Si5Ge3 in P-43m / Tersoff (force field) / highest zone-centre vibration of the computed cell 497.0 cm⁻¹ / energy of mixing from Ge and Si in the Fd-3m structure 7.872 meV/atom
Ag2InGaSe4 in I-4, #82 / r2SCAN / highest zone-centre vibration of the computed cell 235.4 cm⁻¹
Ga2AlInAs2Bi2 in Pm, #6 / PBEsol / highest zone-centre vibration of the computed cell 310.5 cm⁻¹
Ge2BiSbTe5 in Cm, #8 / PET-OMAD-S (machine-learned potential) / highest zone-centre vibration of the computed cell 159.6 cm⁻¹